bare Si(100), with buckled dimers (p(2×2)), surface Si atom (bonded to 3 Si, and to Pt of the adsorbate; 0.2 Å below the adsorbate-free surface's top heavy atom) beside reacted Pt(MeCp)Me3 (split into C8H13Pt (on Si) and CH3 (on Si)), coverage 0.85 per nm²; r2SCAN ΔSCF on r2SCAN+rVV10 geometries (remark: its lab check passed, but had no case like this; other products may be lower); core-level Si 2p3/2 binding energy (from the vacuum level of the adsorbate-free surface, calibrated to one measured line): 103.72 eV; core-level Si 2p3/2 binding-energy shift (relative to the substrate's own line): -0.52 eV; initial-state part of the Si 2p3/2 shift (relative to the substrate's own line): -0.47 eV; final-state (screening) part of the Si 2p3/2 shift (relative to the substrate's own line): -0.05 eV
Si on Ti's site in amorphous Ti38B25N37, mean over sites; DFT-r2SCAN (remark: not checked against measurements; a learned potential made the glass; some hops don't start from their lowest state; sites were chosen for an easy hop of the host's atom); binding energy to a neighbouring Ti vacancy (positive if they attract): 0.32 eV; barrier to hop into a neighbouring Ti vacancy: 1.03 eV; activation energy of the vacancy hop relative to Ti's own (barrier difference less binding): -0.49 eV
3C-SiC [F-43m], Zn on Si's site, charge -2, no free-carrier scattering, 1e20 defects/cm³; r2SCAN + T-matrix and Boltzmann transport (remark: this method missed its lab check on dopants that give free carriers; the defect's scattering is probably a little low); mean phonon-defect scattering rate from the force-constant change alone (2 THz): 0.035 ns⁻¹; mean phonon-defect scattering rate from the force-constant change alone (3 THz): 0.18 ns⁻¹; mean phonon-defect scattering rate from the force-constant change alone (4 THz): 0.69 ns⁻¹; mean phonon-defect scattering rate from the force-constant change alone (6 THz): 10 ns⁻¹; mean phonon-defect scattering rate from the force-constant change alone (8 THz): 110 ns⁻¹; mean phonon-defect scattering rate from the force-constant change alone (12 THz): 73 ns⁻¹
solid C5H10Si (SMILES C#C[Si](C)(C)C), crystalline molecular solid of P21 symmetry, 6 formula units per primitive unit cell; rev-vdW-DF2 (remark: this method missed its lab check on differences between like compounds); change in zero-point energy on sublimation: -2.1 kJ/mol